Computed values

r2SCAN+rVV10 predicts that B3-type GaN with In at 41.7% cation-site occupancy (stress-free, Ga28In20N48 SQS supercell, one configuration) (remark: not checked against measurements) has an energy above the wurtzite phase of 7.7 meV per formula unit.

r2SCAN meta-GGA predicts that a Zn atom (bonded to 4 O; 3.46 Å from the defect) at an O vacancy holding two H (charge 0; as two H on metals; the missing O was bonded to 1 In, 1 Ga and 1 Zn; nearest metals Ga at 2.2 Å, Zn at 2.2 Å, In at 2.3 Å, Zn at 3.3 Å and Zn at 3.5 Å) in amorphous In-Ga-Zn oxide (In:Ga:Zn = 1:3:6) (remark: not checked against measurements; a learned potential made the glass; with the core hole its sign may differ) has an initial-state Zn 1s binding energy relative to the average for zinc in the defect-free film of 0.11 eV and a ΔEB(Zn 1s, initial state) with respect to the same site in the defect-free cell of 0.07 eV.

HSE06 hybrid DFT predicts that monoclinic (P21/c) Hf0.5Zr0.5O2 with Gd on 18.8% of the cation sites and compensating vacancies on 4.69% of the O sites (stress-free, one quasi-random Hf13Zr13Gd6O61 cell) (remark: not checked against measurements) has a tr(ε∞)/3 of 4.23.

DFT-LDA predicts that 3-layer MoSe2 with mixed 3R/2H stacking (AbA BcB CbC) (stacking listed bottom to top, anions in uppercase) (remark: not checked against measurements) has a cell parameter a (kept at the isolated-layer value) of 3.244 Å, an electrostatic potential difference (vacuum above minus vacuum below) of -69.0 mV and a 2D sheet polarization normal to the plane (positive toward the top) of -0.611 pC/m.

r2SCAN+rVV10 gives the reaction Si-C + H2 → Si-H + H-C of one molecule with one Si-C bond in a-SiBCN (8 at.% H, Si28B24N54C8H10 supercell) (one site chosen for a low TS energy: bond length 1.82 Å, Si under attack bound to 3 N and 1 C, departing C bound to 1 B and 2 Si at 106° and 133° from the bond) (remark: the glass is a bond-switching model; other bonds change too; this glass's gap and easiest reactions may be those of defects; counted from a lower form of the glass) a ΔZPE of the pre-reaction complex (vs. free molecule + bare glass) of 0.06 eV.

transition-state theory on r2SCAN+rVV10 gives the reaction SiH3CH3(g) → SiH3* + CH3* (dissociative adsorption) at two bonded surface atoms (bare Si and bare Si) on otherwise H-passivated Si(110) surface (1.25 nm² surface cell) (remark: this method missed its lab check on barriers) a lg(r/s⁻¹) per free surface site, gas → TS, 1 Torr, 400 °C of -4.7, a lg(r/s⁻¹) per free surface site, gas → TS, 1 Torr, 600 °C of -3.2, a lg(r/s⁻¹) per free surface site, gas → TS, 1 Torr, 800 °C of -2.3, a lg(r/s⁻¹) per free surface site, gas → TS, 1 Torr, 1000 °C of -1.6, a log10 of the rate constant in s⁻¹ from the adsorbed state at 400 °C of 2.8 and a log10 of the rate constant in s⁻¹ from the adsorbed state at 600 °C of 5.0.

r2SCAN meta-GGA predicts that Cl_i in rutile MgF2 (P42/mnm) has a Bader charge on Cl for defect charge state q = +1 of 0.32 e and a Bader charge on Cl for defect charge state q = -1 of -0.83 e.

HSE06 hybrid DFT predicts that an O vacancy near the interface of amorphous SiO2 on amorphous InGaZnO4 (model 2) (0.5 Å into the amorphous InGaZnO4 from interface 2, at a site bonded to 2 In + 1 Si) (remark: one site in one model; one charge is only metastable; the glass itself may hold the carrier; the defect moves or rebonds away from this site; not converged with the cell's size; a lower structure may be missing; this method missed its lab check) has a thermodynamic transition level ε(+2/0) relative to the valence band maximum of amorphous InGaZnO4 of 3.15 eV, a trap depth below the conduction band of amorphous InGaZnO4, +2/0 transition of -0.53 eV, a thermodynamic transition level ε(+2/0) relative to the valence band maximum of amorphous SiO2 of 3.88 eV and a trap depth below the conduction band of amorphous SiO2, +2/0 transition of 3.59 eV.